First-principles data

compound; space group; system; functional; remark; result
W(110) with a terrace Cl coverage of 3.5 nm⁻²; -; etch step *WO2Cl + *Cl → WO2Cl2(g) (the W is an adatom, and takes Cl from the terrace), simulation cell with a 1.13 nm² cross-section parallel to the surface; rev-vdW-DF2//r²SCAN+rVV10; not checked against measurements; "activation energy 0.43 eV; reverse barrier from the adsorbed products 0.08 eV; max_(i<j) (E_j − E_i) along the reaction path, including desorption 4.69 eV"
amorphous mixed oxide of indium, gallium and zinc in the atomic proportions 1:3:2; -; O atom (bonded to 2 Ga and 1 Zn at 1.84 to 1.92 Å) (the lower in coupling of 2 such), quenched, defect-free, sample ID 5; HSE06 on r²SCAN geometries; "such values missed their lab check; a learned potential made the glass"; ¹⁷O quadrupolar coupling constant C_Q 5.00 MHz
uncovered (111) face of rhodium; -; "O atom (in C4O4W; bonded to C; one of 3 alike) of reacted W(CO)6 (split into C4O4W (on Rh) and 2 × CO (on Rh)), areal coverage of 1.01 per square nanometer"; r²SCAN+rVV10; other products may be lower; "d(O–C) 1.14 angstrom; height above the topmost non-hydrogen atom of the adsorbate-free surface 4.4 angstrom"
a-Si2N2O surface with 1.7 NH2 nm⁻², 3.4 OH nm⁻² and 3.4 NH nm⁻²; -; Si3H8 adsorbed, cell footprint 1.18 nm²; transition-state theory on optB88-vdW//r²SCAN+rVV10; "not checked against measurements; one patch of a glass that a learned potential made; the slab has a lower form"; "Arrhenius parameter E_a of molecular desorption at 250 °C 0.60 eV; log10 of the molecular desorption rate constant in s⁻¹ at 150 °C 10.0; log10 of the molecular desorption rate constant in s⁻¹ at 250 °C 11.4; log10 of the molecular desorption rate constant in s⁻¹ at 350 °C 12.3; log10 of the molecular desorption rate constant in s⁻¹ at 450 °C 13.0"
uncovered (111) face of copper; -; "O atom (in C4FeO4; bonded to C; one of 4 alike) of reacted Fe(CO)5 (split into C4FeO4 (on Cu) and CO (on Cu)), areal coverage of 1.14 per square nanometer"; r²SCAN ΔSCF on r²SCAN+rVV10 geometries; "its lab check passed, but had no case like this; other products may be lower"; O 1s core-level binding energy (CLBE, Fermi-level reference, aligned to one measured peak) 531.63 eV
gas-phase ion-pair formation e⁻ + HfCl3(SMe) → HfCl3⁺ + SMe⁻ + e⁻; -; -; r²SCAN-D4//ωB97X-D3(BJ); not checked against measurements; thermodynamic threshold energy at 0 K 9.89 eV
tetragonal TiPbO3; No. 99; Mg dopant on a Ti site (Mg_Ti); DFT-HSE06; this charge state isn't settled; "minimum Mg–O interatomic distance in charge state 0 2.02 angstrom; distance of the Mg atom from the lattice site, charge 0 0.12 angstrom; minimum Mg–O interatomic distance in charge state -2 1.97 angstrom; distance of the Mg atom from the lattice site, charge -2 0.10 angstrom"
stepped Si(001)-2x1:Cl surface, SB steps, rebonded edge structure; -; "reaction Si2H6(g) + Cl* → SiH3* + SiH3Cl(g) (exchange with a surface group; the two bonds swap partners) at a surface Si atom that is rebonded to a step, cell cross-section 4.73 nm² parallel to the surface"; transition-state theory on RPBE//r²SCAN+rVV10; not checked against measurements; "log10 of the reaction rate per free site in s⁻¹ from the gas at 1 Torr and 400 °C -21.5; log10 of the reaction rate per free site in s⁻¹ from the gas at 1 Torr and 600 °C -16.1; log10 of the reaction rate per free site in s⁻¹ from the gas at 1 Torr and 800 °C -12.7; log10 of the reaction rate per free site in s⁻¹ from the gas at 1 Torr and 1000 °C -10.3"
reaction Mo((CH3)3CN)2(N(CH3)2)2* → Mo((CH3)3CN)2(CH3NCH2)(N(CH3)2)* + H* on Mo(110) precovered with 3.4 N(CH3)2 per nm²; -; 1.75 nm² of surface per periodic cell; r²SCAN+rVV10//rev-vdW-DF2; "the same calculation in rev-vdW-DF2 missed its lab check on clean surfaces' barriers; the layer rearranges into a higher form than its reference, and a lower one may exist; it binds differently on the clean surface"; change in apparent activation energy relative to the clean surface, both measured from the gas phase 4.62 eV
gas-phase reaction Hf(NMe2)3(OiPr) → Hf(NMe2)3(OH) + propene; -; -; ωB97M(2)//PBE0-D3(BJ); not checked against measurements; 298 K reaction enthalpy 73.3 kJ mol⁻¹
amorphous InGaZnO4; -; "O atom (bonded to 2 In and 2 Ga; 3.12 Å from the defect) at an O vacancy holding one H (charge +1; as H on metal; the missing O was bonded to 3 In and 1 Zn; nearest metals Zn at 1.8 Å, In at 2.2 Å, In at 2.3 Å, In at 2.5 Å and Zn at 3.0 Å)"; HSE06 on r²SCAN geometries; "such values missed their lab check; a learned potential made the glass"; ¹⁷O quadrupolar coupling constant C_Q 3.16 MHz
amorphous SiO2 with 4.1×10¹⁴ OH/cm²; -; reaction O-H* + SiMe2Cl2 → O-SiMe2Cl* + HCl (SiMe2Cl2 = dichlorodimethylsilane), A = 1.45 nm², P = 10 Pa; transition-state theory on rev-vdW-DF2//r²SCAN+rVV10; "this method missed its lab check on sticking probabilities; one patch of a glass that a learned potential made; the adsorbed and transition states count from slightly different forms of the surface; the reference surface relaxed to a lower form; the slab has a lower form"; "log10 of the net turnover frequency in s⁻¹ at 150 °C, neglecting competing reactions -5.3; log10 of the net turnover frequency in s⁻¹ at 250 °C, neglecting competing reactions -4.5; log10 of the net turnover frequency in s⁻¹ at 350 °C, neglecting competing reactions -3.9; log10 of the net turnover frequency in s⁻¹ at 450 °C, neglecting competing reactions -3.5"
L12 Rh3Zr; -; r2SCAN-relaxed structure; DFT-HSE06; -; ρ₀ × λ, isotropic constant electron mean free path 8.03 ×10⁻¹⁶ Ω m²
aqueous Si-O scission with H2PO4⁻ as the etching species (SiF3-OSi(OH)3 cluster for SiO2); -; 3 added explicit waters, c(etchant) = 1 mol/L, along the associative path; ωB97M-V/SMD//B3LYP-D4; this method missed its lab check; "Gibbs free energy barrier at 25 °C (largest rise from the reactants or any preceding minimum) 35.1 kJ mol⁻¹; log10 of the pseudo-first-order Eyring rate constant per bond in s⁻¹ at 25 °C and 1 mol/L etchant 6.6"
NH2/NH-terminated amorphous Si3N4 (4.3 NH2/nm², 4.3 NH/nm²); -; "reaction Ru(chd)(CO)3 → Ru(chd)(CO)2* + CO (Ru(chd)(CO)3 = tricarbonyl(1,3-cyclohexadiene)ruthenium) at a full inhibitor layer of acetylacetone (enol) (bound by Hacac + NH2* → C5H7O2* + NH3; 3.4 per nm²), cell footprint 1.16 nm²"; HSE06-D3(BJ)//r²SCAN+rVV10; "not checked against measurements; from a constrained structure, not a true saddle; its edge-sharing tetrahedra may be unusually reactive; one patch of a glass that a learned potential made; the slab has a lower form"; "energy of the transition state with respect to the separated reactants 5.10 eV; transition-state energy relative to the adsorbed state 5.72 eV; E_TS(inhibited) − E_TS(uninhibited), each at its best site 4.30 eV"
a free-standing (100) film of 6 cation layers cut from monoclinic (P21/c) HfO2; -; with 1 NH3 taken up on each face per 27 Å² cell; r²SCAN+rVV10; not checked against measurements; "eff. coordination no., cation layer 1 from the surface, avg. of both faces 5.9; eff. coordination no., cation layer 2 from the surface, avg. of both faces 6.7; eff. coordination no., cation layer 3 from the surface, avg. of both faces 6.8"
monoclinic HfO2(010) between TiN(001) electrodes with 3.7 more O per nm²; -; "added C atom (bonded to 5 Ti at 2.08 to 2.13 Å; in the electrode's outer plane) at C on N's site (in the electrode's outer plane) in a stack"; PBEsol ΔSCF on r²SCAN geometries; "atoms' shifts narrowly missed their lab check; one small model of the interface; the oxide's binding energies are probably too high"; C 1s core-electron binding energy (CEBE) from the Fermi level, with one-line calibration to experiment 282.25 eV
clean (0001) facet of Ru; -; "tetrakis(dimethylamido)titanium adsorbed on a full inhibitor layer of butanethiol (bound by BuSH → C4H9S* + ½ H2; 5.7 per nm²), cell footprint 1.57 nm²"; transition-state theory on r²SCAN+rVV10; "not checked against measurements; with estimated vibrations"; log10 of the molecular desorption rate constant in s⁻¹ at 150 °C 12.8
polar orthorhombic (Pca21) HfO2 with La on 6.25% of the cation sites and compensating vacancies on 1.56% of the O sites; -; coherently strained (111) film, -3% biaxial, disorder represented by one Hf30La2O63 quasirandom cell, single ferroelectric domain, 1-axis long, 3-axis parallel to the fluorite-referenced polarization; DFT-PBEsol; not checked against measurements; "elastic tensor component C11 396 GPa; elastic tensor component C22 380 GPa; elastic tensor component C33 385 GPa; elastic tensor component C23 137 GPa; elastic tensor component C13 142 GPa; elastic tensor component C12 168 GPa"
gas-phase dissociation nPrCOOH⁺ (rearranged) → CH2C(O)OH⁺ (rearranged) + C2H5; -; parent molecule: butyric acid; ωB97M-V//ωB97X-D3(BJ); not checked against measurements; reaction energy for dissociation at 0 K 2.44 eV
NbAl3; No. 139; interstitial Al (Al_i), TiAl3 prototype, Pearson symbol tI8; DFT-r2SCAN; this method missed its lab check on diffusion in compounds; "activation energy for migration within the ab plane 1.20 eV; activation enthalpy of diffusion perpendicular to c, ΔH_f + ΔH_m, at stoichiometry and 300 °C 4.96 eV; migration energy along the c axis 1.70 eV; activation enthalpy for diffusion parallel to c, ΔH_f + ΔH_m, at stoichiometry and 300 °C 5.47 eV"
*CH3CCHCCH2 → *CH3CCHCCH + *H on the Al/Ir-terminated IrAl(110) facet; -; -; rev-vdW-DF2; this method missed its lab check; transition-state energy relative to the adsorbed reactant 0.48 eV
the gas-phase dissociative ionization e⁻ + dmp → (CH3)2NCH2CHCH2⁺ + H + 2 e⁻; -; parent molecule: 3-dimethylaminopropyl radical; ωB97M-V//ωB97X-D3(BJ); not checked against measurements; thermodynamic threshold energy at 0 K 9.06 eV
rutile GeO2; P42/mnm; Al on Ge's site, charge -1, no free-carrier scattering, 1e20 defects/cm³; r²SCAN + T-matrix and Boltzmann transport; this method missed its lab check on dopants that give free carriers; "average inverse relaxation time for phonon-defect scattering at 1.5 THz (mass term only) 0.059 ns⁻¹; average inverse relaxation time for phonon-defect scattering at 2 THz (mass term only) 0.18 ns⁻¹; average inverse relaxation time for phonon-defect scattering at 3 THz (mass term only) 0.93 ns⁻¹; average inverse relaxation time for phonon-defect scattering at 4 THz (mass term only) 3.7 ns⁻¹; average inverse relaxation time for phonon-defect scattering at 6 THz (mass term only) 27 ns⁻¹; average inverse relaxation time for phonon-defect scattering at 8 THz (mass term only) 53 ns⁻¹"
tetragonal (P4mm) PbTiO3(001) sandwiched between short-circuited Pt(001) electrodes; -; 17 cation planes thick, ending in PbO, fcc Pt strained to fit the film, abrupt single-domain model, with Sr in place of all the outermost cations at its top interface, polarized toward the top interface, at the interface that the polarization points toward; r²SCAN+rVV10; not checked against measurements; "interlayer spacing between the last cation layer of the film and the first electrode layer 2.89 angstrom; out-of-plane buckling of the electrode's atomic layer adjacent to the film 0.13 angstrom; net Bader charge on the half of the electrode adjacent to the interface -2.77 e/nm²; avg. Bader charge, outermost film O -1.24 e; maximum height of the film's O atoms above its outermost cation plane -0.26 angstrom"
the gas-phase ion-pair formation e⁻ + Ni(CO)(CNMe) → Ni(CNMe)⁻ + CO⁺ + e⁻; -; CNMe: methyl isocyanide; r²SCAN-D4//ωB97X-D3(BJ); "not checked against measurements; the double hybrid and the other functionals disagree"; thermodynamic threshold energy at 0 K 15.86 eV
Ta2AlC; P63/mmc; W on Al's site; PBEsol on r²SCAN geometries; not checked against measurements; dissolution energy of W with elemental bulk W and Al as reference states 1.52 eV
the reaction AlH2Br* → AlH2* + Br* on Al-terminated Al3Ta(110); -; -; rev-vdW-DF2; this method missed its lab check; "transition-state energy relative to the adsorbed reactant 0.58 eV; apparent activation energy relative to the gas-phase reactant -1.60 eV"
amorphous mixed oxide of indium, gallium and zinc in the atomic proportions 5:1:3; -; "Zn atom (bonded to 4 O; 2.74 Å from the defect) at an O vacancy (charge 0; the missing O was bonded to 2 In and 2 Zn; nearest metals Zn at 1.7 Å, Zn at 1.8 Å, In at 2.4 Å, In at 2.7 Å and Zn at 2.7 Å)"; DFT-r2SCAN; "not checked against measurements; a learned potential made the glass; with the core hole its sign may differ"; "Zn 1s BE shift (initial state only) vs. mean Zn BE of the defect-free film 0.34 eV; defect-induced initial-state shift in the Zn 1s binding energy of the same atom 0.11 eV"
isolated neutral H–Pt diatomic system; -; b = 0 trajectory on the lowest electronic state found, as a function of relative translational energy; scalar-relativistic MP2; "not checked against measurements; lacks spin-orbit coupling, which matters here"; "turning-point distance for a collision energy of 1 eV 1.070 angstrom; turning-point distance for a collision energy of 3 eV 1.016 angstrom; turning-point distance for a collision energy of 10 eV 0.899 angstrom; turning-point distance for a collision energy of 30 eV 0.739 angstrom; turning-point distance for a collision energy of 100 eV 0.542 angstrom"
gas-phase ion-pair formation e⁻ + WO2Me → W(O)Me⁺ + O⁻ + e⁻; -; -; ωB97M-V//ωB97X-D3(BJ); not checked against measurements; thermodynamic threshold energy at 0 K 13.41 eV
fcc Ir(111) with an ordered (1×1) O monolayer; -; single primitive cell in the surface plane, no lateral supercell; PBEsol+SOC + Boltzmann transport; "the same calculation in r2SCAN missed its lab check; the layer's order was imposed; the layer has no moiré or disorder to scatter from"; "1 − p, with p the Fuchs specularity parameter (0 for specular reflection) 0.494; surface-scattering contribution to the resistivity–thickness product per surface, thick-film limit 3.08 μΩ cm nm"